Calculated properties

| Compound | Symmetry | System | Functional | Remark | Result |
|---|---|---|---|---|---|
| cubic Y2O3 | Ia-3 | Si on Y's site next to a vacancy of Y | HSE06 | the host may rearrange around Si_Y–v_Y(0) | binding energy (positive if they attract) (between neutral defects) 4.48 eV |
| rhombohedral Mg2P2Se6 | R-3 | point defect Br_Se, optimal growth conditions for forming the defect | r²SCAN+rVV10 with HSE06 band edges | - | formation energy with Fermi level at valence band top (charge +1) 0.09 eV; formation energy with Fermi level at valence band top (charge 0) 1.35 eV; formation energy with Fermi level at valence band top (charge -1) 2.93 eV |
| tetragonal BeZnSi2P4 | I-4 | point defect V_Be | r²SCAN with HSE06 band edges | further charges may be stable | zero phonon line (electron capture at charge +2) 1.25 eV; relaxation energy (electron capture at charge +2) 0.21 eV; mean phonon energy (electron capture at charge +2) 33 meV; lower bound on the Huang Rhys factor (electron capture at charge +2) 6.5; classical barrier to nonradiative capture (electron capture at charge +2) 1.24 eV; emission peak if radiative (electron capture at charge +2) 1.03 eV |
| CaSi2O5 | P-1 | N on O's site, site 2i at 0.48 0.28 0.12 | r²SCAN with HSE06 band edges | - | unpaired electrons (charge +3) 0.00; unpaired electrons (charge +1) 0.00; unpaired electrons (charge 0) 1; unpaired electrons (charge -1) 0.00 |